tetragonal Mg3Sc4Cu (space group P4/mmm)
functional: LDA
DOS within ~0.4 eV of EF: 1.137 states/eV per atom

Hf4Zr3Ti (space group Pmn21)
functional: PBEsol
DOS within ~0.4 eV of EF: 1.095 states/eV per atom

rhombohedral SrTi4O8 (space group R-3m), La at the Sr position, 1 in 4
functional: PBEsol
DOS within ~0.4 eV of EF: 0.536 states/eV per atom

monoclinic SnGe5C2 (space group Cm), Si at the C position (next to 2 Ge and 2 Sn), 1 in 8
functional: HSE06
DOS within ~0.4 eV of EF: 0.020 states/eV per atom

orthorhombic ZrNiInSe3 (space group Cmcm)
functional: v2-sregTM
DOS within ~0.4 eV of EF: 0.565 states/eV per atom

tetragonal Y4ZnSe3 (space group I4/mmm), S at the Se position (site 1 of 2), 1 in 12
functional: HISS
DOS within ~0.4 eV of EF: 0.344 states/eV per atom

tetragonal YZr2N3 (space group I4/mmm), C at the N position (next to 1 Y and 5 Zr), 1 in 15
functional: GAM
DOS within ~0.4 eV of EF: 0.247 states/eV per atom

tetragonal Pd9NiIn2 (space group P4/mmm), Cu at the Pd position (site 3 of 4), 1 in 18
functional: HSE06
DOS within ~0.4 eV of EF: 0.431 states/eV per atom